Simulation summary

Si_2Ge≡Ge• dangling bond with added F, near the SiO2/relaxed Si0.75Ge0.25(001) interface, 0.9 Å from interface 1 on the Si0.75Ge0.25 side by HISS (remark: one site in one model; one charge is only metastable; a lower structure may be missing; the passivant doesn't stay bonded at the defect; the defect moves or rebonds away from this site; the same calculation in HSE06 missed its lab check) => trap energy ET − EV for the 0/-1 transition, with respect to the Si0.75Ge0.25 valence band 2.03 eV, trap energy ET − EV for the 0/-2 transition, with respect to the Si0.75Ge0.25 valence band 1.88 eV, trap energy ET − EV for the -1/-2 transition, with respect to the Si0.75Ge0.25 valence band 1.72 eV
a Si vacancy near the interface of pseudomorphic Si0.75Ge0.25 on Si(001), 3.4 Å into the Si0.75Ge0.25 from interface 1 by HISS (remark: one site in one model; one charge is only metastable; the same calculation in HSE06 missed its lab check) => trap energy ET − EV for the +2/+1 transition, with respect to the Si0.75Ge0.25 valence band -0.17 eV
vacancy on the Ge site near the interface of HfO2/SiO2 on Si0.75Ge0.25(001) pseudomorphic to Si, distance 1.7 Å into Si0.75Ge0.25 from interface 4, (001) lower face of Si0.75Ge0.25 meeting SiO2, site coordinated by 4 Si by hybrid DFT (HSE06) (remark: one site in one model; one charge is only metastable; includes a wider rearrangement of the stack; the defect moves or rebonds away from this site; this method missed its lab check) => trap energy ET − EV for the 0/-1 transition, with respect to the Si0.75Ge0.25 valence band 1.28 eV, CTL (0/-1) depth below the Si0.75Ge0.25 CBM -0.36 eV, thermodynamic transition level ε(0/-1) relative to the valence band maximum of amorphous HfO2 4.77 eV, separation between the amorphous HfO2 conduction-band edge and the 0/-1 trap level, EC − Et 0.78 eV, thermodynamic transition level ε(0/-1) relative to the valence band maximum of amorphous SiO2 5.34 eV, separation between the amorphous SiO2 conduction-band edge and the 0/-1 trap level, EC − Et 2.13 eV